First-principles data

amorphous Al2O3 with 7.2 OH per nm², reaction CHO2* + H* → H2 + CO2* at a full inhibitor layer of HCOOH (bound by HCOOH + OH* → CHO2* + H2O; 4.5 per nm²), 1.11 nm² cell by rev-vdW-DF2//r²SCAN+rVV10 (remark: r2SCAN+rVV10 missed its lab check on layers' densities and losses; a product that is written as adsorbed lies loose; one patch of a glass that a learned potential made; other bonds change too; the initial surface has a lower form; the slab has a lower form) -> E_rxn, separated final state 0.84 eV
α-cristobalite SiO2(101) with 4.9 single silanols per nm², Sn atom (in C4H13N2OSn; bonded to O and 2 N, and to O of the surface) of the adsorbed product of the step O-Sn(NMe2)3* + H2O → O-Sn(NMe2)2(OH)* + HNMe2 (earlier: Sn(NMe2)4 binds at O-H and loses NMe2 as HNMe2), coverage 0.61 per nm² by PBEsol ΔSCF on r²SCAN+rVV10 geometries (remark: its lab check passed, but had no case like this; its calibration, in a metal, may not carry over; the product may have lower forms) -> BE(Sn 3d5/2) relative to E_vac of the surface prior to adsorption (single-line experimental calibration) 492.60 eV